DFT results

DFT (LDA) gives hexagonal Y2CuAs2(11-20) surface (P63/mmc) (4.1 Å thick layer) (remark: doubtful: it includes the strain energy of another functional's geometry) a surface energy γ of 1.4 J/m^2.

DFT-PBEsol predicts that rhombohedral Mg2YPd4Al(11-20) surface (R-3m) (9.0 Å thick layer) has a surface energy γ of 1.2 J/m^2.